Simulation summary

Ba2CuAg3O4 [C2/m] | HSE03 (remark: doubtful: it includes the strain energy of another functional's geometry) | energy of mixing from BaAg2O2 and BaCu2O2 in the I41/amd structure: -2.475 meV/atom
Ba2Cu3AgO4 [C2/m] | HSE03 (remark: doubtful: it includes the strain energy of another functional's geometry) | energy of mixing from BaAg2O2 and BaCu2O2 in the I41/amd structure: -2.827 meV/atom